DFT results

Hf$_2$AlC MAX phase (P6$_3$/mmc)
functional: DFT-r2SCAN
phonon-limited resistivity at 300 K along the best direction in r2SCAN: 11.86 μΩ cm
ratio of the highest to the lowest resistivity by direction in r2SCAN: 3.72
phonon-limited resistivity at 77 K by Ziman's formula in r2SCAN: 2.12 μΩ cm
rise of the phonon-limited resistivity with temperature at 300 K in r2SCAN: 0.388 % per K
Drude lifetime of the electrons at 300 K in r2SCAN: 16.9 fs
plasma energy in r2SCAN: 4.30 eV

Tb2MgGe2H (P4/mbm)
functional: DFT-r2SCAN
phonon-limited resistivity at 300 K along the best direction in r2SCAN: 27.76 μΩ cm
ratio of the highest to the lowest resistivity by direction in r2SCAN: 3.00
phonon-limited resistivity at 77 K by Ziman's formula in r2SCAN: 8.23 μΩ cm
rise of the phonon-limited resistivity with temperature at 300 K in r2SCAN: 0.378 % per K
Drude lifetime of the electrons at 300 K in r2SCAN: 12.5 fs
plasma energy in r2SCAN: 2.80 eV

Ni$_3$Be$_5$ (Im$\bar{3}$m)
functional: DFT-r2SCAN
phonon-limited resistivity at 300 K along the best direction in r2SCAN: 9.58 μΩ cm
ratio of the highest to the lowest resistivity by direction in r2SCAN: 1.00
phonon-limited resistivity at 77 K by Ziman's formula: 0.93 μΩ cm
rise of the phonon-limited resistivity with temperature at 300 K in r2SCAN: 0.435 % per K
Drude lifetime of the electrons at 300 K in r2SCAN: 13.7 fs
plasma energy in r2SCAN: 6.11 eV

MoH$_2$ (Fm$\bar{3}$m)
functional: DFT-r2SCAN
phonon-limited resistivity at 300 K along the best direction in r2SCAN: 22.08 μΩ cm
ratio of the highest to the lowest resistivity by direction in r2SCAN: 1.00
phonon-limited resistivity at 77 K by Ziman's formula in r2SCAN: 3.65 μΩ cm
rise of the phonon-limited resistivity with temperature at 300 K in r2SCAN: 0.367 % per K
Drude lifetime of the electrons at 300 K in r2SCAN: 4.1 fs
plasma energy in r2SCAN: 7.36 eV

VB2 (I41/amd)
functional: DFT-r2SCAN
phonon-limited resistivity at 300 K along the best direction in r2SCAN: 12.35 μΩ cm
ratio of the highest to the lowest resistivity by direction in r2SCAN: 1.02
phonon-limited resistivity at 77 K by Ziman's formula in r2SCAN: 0.59 μΩ cm
rise of the phonon-limited resistivity with temperature at 300 K: 0.469 % per K
Drude lifetime of the electrons at 300 K in r2SCAN: 11.1 fs
plasma energy in r2SCAN: 5.94 eV

Ti3BeB4C (P-6m2)
functional: DFT-r2SCAN
phonon-limited resistivity at 300 K along the best direction in r2SCAN: 9.58 μΩ cm
ratio of the highest to the lowest resistivity by direction in r2SCAN: 1.30
phonon-limited resistivity at 77 K by Ziman's formula: 0.31 μΩ cm
rise of the phonon-limited resistivity with temperature at 300 K in r2SCAN: 0.531 % per K
Drude lifetime of the electrons at 300 K in r2SCAN: 47.7 fs
plasma energy in r2SCAN: 3.14 eV

Ti$_4$NbCN$_4$ (I4/mmm)
functional: DFT-r2SCAN
phonon-limited resistivity at 300 K along the best direction in r2SCAN: 21.63 μΩ cm
ratio of the highest to the lowest resistivity by direction in r2SCAN: 1.11
phonon-limited resistivity at 77 K by Ziman's formula in r2SCAN: 1.98 μΩ cm
rise of the phonon-limited resistivity with temperature at 300 K in r2SCAN: 0.424 % per K
Drude lifetime of the electrons at 300 K in r2SCAN: 4.4 fs
plasma energy in r2SCAN: 7.09 eV

ReOs3B4 (P-6m2)
functional: DFT-r2SCAN
phonon-limited resistivity at 300 K along the best direction in r2SCAN: 8.46 μΩ cm
ratio of the highest to the lowest resistivity by direction in r2SCAN: 1.95
phonon-limited resistivity at 77 K by Ziman's formula: 0.99 μΩ cm
rise of the phonon-limited resistivity with temperature at 300 K in r2SCAN: 0.425 % per K
Drude lifetime of the electrons at 300 K in r2SCAN: 17.1 fs
plasma energy in r2SCAN: 5.32 eV

MgRu$_2$Ir$_3$ (P4mm)
functional: DFT-r2SCAN
phonon-limited resistivity at 300 K along the best direction in r2SCAN: 12.19 μΩ cm
ratio of the highest to the lowest resistivity by direction in r2SCAN: 3.20
phonon-limited resistivity at 77 K by Ziman's formula in r2SCAN: 2.33 μΩ cm
rise of the phonon-limited resistivity with temperature at 300 K in r2SCAN: 0.363 % per K
Drude lifetime of the electrons at 300 K in r2SCAN: 7.6 fs
plasma energy in r2SCAN: 6.39 eV

Ni$_2$Be$_2$P (P3m1)
functional: DFT-r2SCAN
phonon-limited resistivity at 300 K along the best direction in r2SCAN: 11.65 μΩ cm

Tb$_2$Ni$_6$GaAl$_9$ (P6/mmm)
functional: DFT-r2SCAN
phonon-limited resistivity at 300 K along the best direction in r2SCAN: 7.88 μΩ cm
ratio of the highest to the lowest resistivity by direction in r2SCAN: 3.65
phonon-limited resistivity at 77 K by Ziman's formula in r2SCAN: 2.01 μΩ cm
rise of the phonon-limited resistivity with temperature at 300 K in r2SCAN: 0.380 % per K
Drude lifetime of the electrons at 300 K in r2SCAN: 20.7 fs
plasma energy in r2SCAN: 3.94 eV

Ni$_3$CuBe$_4$ (Im$\bar{3}$m)
functional: DFT-r2SCAN
phonon-limited resistivity at 300 K along the best direction in r2SCAN: 8.46 μΩ cm
ratio of the highest to the lowest resistivity by direction in r2SCAN: 1.00
phonon-limited resistivity at 77 K by Ziman's formula in r2SCAN: 0.87 μΩ cm
rise of the phonon-limited resistivity with temperature at 300 K in r2SCAN: 0.419 % per K
Drude lifetime of the electrons at 300 K: 17.4 fs
plasma energy in r2SCAN: 5.77 eV

Mo3C2 (C2/m)
functional: DFT-r2SCAN
phonon-limited resistivity at 300 K along the best direction in r2SCAN: 81.11 μΩ cm
ratio of the highest to the lowest resistivity by direction in r2SCAN: 1.62
phonon-limited resistivity at 77 K by Ziman's formula in r2SCAN: 14.37 μΩ cm
rise of the phonon-limited resistivity with temperature at 300 K in r2SCAN: 0.381 % per K
Drude lifetime of the electrons at 300 K in r2SCAN: 3.5 fs
plasma energy in r2SCAN: 3.80 eV

Nb$_2$MoTc$_2$ (P4mm)
functional: DFT-r2SCAN
phonon-limited resistivity at 300 K along the best direction in r2SCAN: 6.50 μΩ cm
ratio of the highest to the lowest resistivity by direction in r2SCAN: 1.31
phonon-limited resistivity at 77 K by Ziman's formula: 0.77 μΩ cm
rise of the phonon-limited resistivity with temperature at 300 K in r2SCAN: 0.381 % per K
Drude lifetime of the electrons at 300 K in r2SCAN: 25.9 fs
plasma energy in r2SCAN: 5.17 eV

HfTaC$_2$ (R$\bar{3}$m)
functional: DFT-r2SCAN
phonon-limited resistivity at 300 K along the best direction in r2SCAN: 15.41 μΩ cm
ratio of the highest to the lowest resistivity by direction in r2SCAN: 1.11
phonon-limited resistivity at 77 K by Ziman's formula in r2SCAN: 2.05 μΩ cm
rise of the phonon-limited resistivity with temperature at 300 K in r2SCAN: 0.439 % per K
Drude lifetime of the electrons at 300 K in r2SCAN: 7.1 fs
plasma energy in r2SCAN: 6.45 eV

Ni4Be3Si2 (R-3m)
functional: DFT-r2SCAN
phonon-limited resistivity at 300 K along the best direction in r2SCAN: 9.31 μΩ cm
ratio of the highest to the lowest resistivity by direction in r2SCAN: 1.36
phonon-limited resistivity at 77 K by Ziman's formula in r2SCAN: 0.87 μΩ cm
rise of the phonon-limited resistivity with temperature at 300 K in r2SCAN: 0.432 % per K
Drude lifetime of the electrons at 300 K in r2SCAN: 17.3 fs
plasma energy in r2SCAN: 5.26 eV

ScHf2N3 (Immm)
functional: DFT-r2SCAN
phonon-limited resistivity at 300 K along the best direction in r2SCAN: 11.11 μΩ cm
ratio of the highest to the lowest resistivity by direction in r2SCAN: 1.25
phonon-limited resistivity at 77 K by Ziman's formula in r2SCAN: 1.08 μΩ cm
rise of the phonon-limited resistivity with temperature at 300 K in r2SCAN: 0.450 % per K
Drude lifetime of the electrons at 300 K in r2SCAN: 7.5 fs
plasma energy in r2SCAN: 7.42 eV

SrCaPt$_2$Cd (Pnma)
functional: DFT-r2SCAN
phonon-limited resistivity at 300 K along the best direction in r2SCAN: 32.14 μΩ cm
ratio of the highest to the lowest resistivity by direction in r2SCAN: 1.35
phonon-limited resistivity at 77 K by Ziman's formula in r2SCAN: 8.18 μΩ cm
rise of the phonon-limited resistivity with temperature at 300 K in r2SCAN: 0.340 % per K
Drude lifetime of the electrons at 300 K in r2SCAN: 9.8 fs
plasma energy in r2SCAN: 3.71 eV

ThBeB$_3$ (P4/mbm)
functional: DFT-r2SCAN
phonon-limited resistivity at 300 K along the best direction in r2SCAN: 15.23 μΩ cm
ratio of the highest to the lowest resistivity by direction in r2SCAN: 1.46
phonon-limited resistivity at 77 K by Ziman's formula: 1.99 μΩ cm
rise of the phonon-limited resistivity with temperature at 300 K in r2SCAN: 0.482 % per K
Drude lifetime of the electrons at 300 K in r2SCAN: 30.7 fs
plasma energy in r2SCAN: 2.87 eV

ScZr$_4$B$_4$C$_3$ (P$\bar{3}$m1)
functional: DFT-r2SCAN
phonon-limited resistivity at 300 K along the best direction in r2SCAN: 19.31 μΩ cm

Hf$_2$TiC$_3$ (P$\bar{3}$m1)
functional: DFT-r2SCAN
phonon-limited resistivity at 300 K along the best direction in r2SCAN: 13.49 μΩ cm
ratio of the highest to the lowest resistivity by direction in r2SCAN: 1.08
phonon-limited resistivity at 77 K by Ziman's formula in r2SCAN: 0.88 μΩ cm
rise of the phonon-limited resistivity with temperature at 300 K: 0.511 % per K
Drude lifetime of the electrons at 300 K in r2SCAN: 24.9 fs
plasma energy in r2SCAN: 3.73 eV

Sc$_{11}$Rh$_4$Al$_9$ (Cmmm)
functional: DFT-r2SCAN
phonon-limited resistivity at 300 K along the best direction in r2SCAN: 23.95 μΩ cm

Ti5HgB8 (P-6m2)
functional: DFT-r2SCAN
phonon-limited resistivity at 300 K along the best direction in r2SCAN: 8.07 μΩ cm
ratio of the highest to the lowest resistivity by direction in r2SCAN: 6.85
phonon-limited resistivity at 77 K by Ziman's formula in r2SCAN: 1.17 μΩ cm
rise of the phonon-limited resistivity with temperature at 300 K in r2SCAN: 0.433 % per K
Drude lifetime of the electrons at 300 K in r2SCAN: 37.7 fs
plasma energy in r2SCAN: 3.39 eV

Ti$_4$SiN$_3$ (R$\bar{3}$m)
functional: DFT-r2SCAN
phonon-limited resistivity at 300 K along the best direction in r2SCAN: 32.04 μΩ cm
ratio of the highest to the lowest resistivity by direction in r2SCAN: 2.38
phonon-limited resistivity at 77 K by Ziman's formula in r2SCAN: 3.10 μΩ cm
rise of the phonon-limited resistivity with temperature at 300 K in r2SCAN: 0.441 % per K
Drude lifetime of the electrons at 300 K in r2SCAN: 8.3 fs
plasma energy in r2SCAN: 3.86 eV

LiC$_8$ (P6/mmm)
functional: DFT-r2SCAN
phonon-limited resistivity at 300 K along the best direction in r2SCAN: 2.64 μΩ cm
ratio of the highest to the lowest resistivity by direction in r2SCAN: 7.75
phonon-limited resistivity at 77 K by Ziman's formula in r2SCAN: 0.27 μΩ cm
rise of the phonon-limited resistivity with temperature at 300 K in r2SCAN: 0.645 % per K
Drude lifetime of the electrons at 300 K in r2SCAN: 46.5 fs
plasma energy in r2SCAN: 5.32 eV

TiTaC2 (I41/amd)
functional: DFT-r2SCAN
phonon-limited resistivity at 300 K along the best direction in r2SCAN: 15.27 μΩ cm
ratio of the highest to the lowest resistivity by direction in r2SCAN: 1.29
phonon-limited resistivity at 77 K by Ziman's formula in r2SCAN: 1.49 μΩ cm
rise of the phonon-limited resistivity with temperature at 300 K in r2SCAN: 0.459 % per K
Drude lifetime of the electrons at 300 K in r2SCAN: 7.8 fs
plasma energy in r2SCAN: 6.16 eV

SmNiBC (P4/nmm)
functional: DFT-r2SCAN
phonon-limited resistivity at 300 K along the best direction in r2SCAN: 18.06 μΩ cm
ratio of the highest to the lowest resistivity by direction in r2SCAN: 1.42
phonon-limited resistivity at 77 K by Ziman's formula in r2SCAN: 1.87 μΩ cm
rise of the phonon-limited resistivity with temperature at 300 K: 0.448 % per K
Drude lifetime of the electrons at 300 K in r2SCAN: 25.1 fs
plasma energy in r2SCAN: 3.12 eV

Pt$_2$HgSb (Pbcm)
functional: DFT-r2SCAN
phonon-limited resistivity at 300 K along the best direction in r2SCAN: 14.96 μΩ cm

MgHf$_5$N$_6$ (C2/m)
functional: DFT-r2SCAN
phonon-limited resistivity at 300 K along the best direction in r2SCAN: 17.98 μΩ cm

LiCa$_2$Al (Fm$\bar{3}$m)
functional: DFT-r2SCAN
phonon-limited resistivity at 300 K along the best direction in r2SCAN: 55.59 μΩ cm
ratio of the highest to the lowest resistivity by direction in r2SCAN: 1.00
phonon-limited resistivity at 77 K by Ziman's formula in r2SCAN: 8.44 μΩ cm
rise of the phonon-limited resistivity with temperature at 300 K in r2SCAN: 0.364 % per K
Drude lifetime of the electrons at 300 K in r2SCAN: 11.8 fs
plasma energy in r2SCAN: 2.73 eV

SrC$_6$F (P6$_3$/mmc)
functional: DFT-r2SCAN
phonon-limited resistivity at 300 K along the best direction in r2SCAN: 5.52 μΩ cm
ratio of the highest to the lowest resistivity by direction in r2SCAN: 13.22
phonon-limited resistivity at 77 K by Ziman's formula in r2SCAN: 1.08 μΩ cm
rise of the phonon-limited resistivity with temperature at 300 K in r2SCAN: 0.555 % per K
Drude lifetime of the electrons at 300 K in r2SCAN: 25.8 fs
plasma energy in r2SCAN: 4.87 eV

MgHfAgB3 (P-3m1)
functional: DFT-r2SCAN
phonon-limited resistivity at 300 K along the best direction in r2SCAN: 8.50 μΩ cm
ratio of the highest to the lowest resistivity by direction in r2SCAN: 4.33
phonon-limited resistivity at 77 K by Ziman's formula in r2SCAN: 1.79 μΩ cm
rise of the phonon-limited resistivity with temperature at 300 K in r2SCAN: 0.410 % per K
Drude lifetime of the electrons at 300 K: 26.3 fs
plasma energy in r2SCAN: 4.03 eV